Calculated properties

Crystal & Symmetry & Case & Functional & Remark & Result \\
\hline
triclinic intermetallic Sc₈RuCu₂ & P-1, No. 2 & neutral Sc vacancy (next to 1 Cu and 1 Ru), simulation box of 33 atoms & PBEsol & doubtful: a label or description may not fit the structure that was computed & DOS near EF (about ±0.4 eV) 0.938 states/eV per atom \\
cubic intermetallic V₆RhPt & Pm-3, No. 200 & Ir replacing Rh, 1 in every 4 substituted & MS1 & - & DOS near EF (about ±0.4 eV) 0.977 states/eV per atom \\
monoclinic intermetallic La₂Ni₃PdAu₃ & Cm, No. 8 & - & r2SCAN & - & mean bond length at the Pd site for 11-fold coordination 2.941 angstrom; mean bond length at the Au site for 11-fold coordination 2.945 angstrom \\
tetragonal intermetallic PtPd₃Au₂ & P4/mmm, No. 123 & - & EAM (force field) & - & cell volume per atom 15.5 Å³ per atom \\
Pb2CdS3 & Imm2 & (100) surface, 10.6 Å film & HISS & - & calculated direct gap Eg,dir 1.051 eV \\
Ag3VTe4 & Pmn21 & Br substituting for Te (site 3 of 3), 1 in 16 & r2SCAN & - & substitutional energy -0.96 eV \\
Ti4C3Bi & R-3m & (11-20) surface, 4.7 Å film & PBEsol & - & vacuum work function 3.93 eV \\
Zr₂O (zirconium oxide) & - & film with its surfaces parallel to the (010) planes, thickness t ≈ 8 Å & MS1 & - & calculated VBM–CBM gap 0.00 eV \\
AlVO4 & Cmcm & (110) surface, 9.1 Å film & HSE06 & - & calculated direct gap Eg,dir 2.881 eV \\
rhombohedral Sc₂AsSe & R-3m, No. 166 & - & MACE-MPA-0 (machine-learned potential) & without LO-TO splitting & highest phonon wavenumber at q = 0 (without LO–TO splitting) 211 1/cm \\
monoclinic intermetallic ZrTi₄Ir & C2/m, No. 12 & (100) slab, 8.1 Å thin film & HSE03 & - & vacuum work function 3.49 eV \\
Zr6TiVN2 & Cm & - & r2SCAN & - & formation energy -0.75 eV/atom \\
hexagonal intermetallic Pd₃In & P6₃/mmc, No. 194 & - & rev-vdW-DF2 & - & DOS near EF (about ±0.2 eV) 0.812 states/eV per atom \\
tetragonal BeHgS₂ (beryllium mercury sulfide) & P-4m2, No. 115 & - & PBEsol & - & calculated maximum gap around the Fermi energy 1.100 eV; calculated occupied-unoccupied gap 1.100 eV \\
orthorhombic intermetallic Sc₆Au₅Ga & Cmmm, No. 65 & (010) slab, 7.1 Å thin film & HISS & - & vacuum work function 3.78 eV \\
TaNbW2S8 & P3m1 & neutral W vacancy (site 2 of 2), 36-atom cell & rVV10 & - & DOS near EF (about ±0.4 eV) 0.411 states/eV per atom \\